Calculated properties

With DFT (LDA), we obtain for the (100) facet of tetragonal NpAsS in #129 (slab thickness = 5.7 Å) a N(E) within ~0.2 eV of E<sub>F</sub> of 2.433 states/eV per atom, a DOS spin polarization near E<sub>F</sub> of 98.33 % and a largest local spin magnetic moment μ<sub>spin</sub> of 3.158 Bohr magnetons.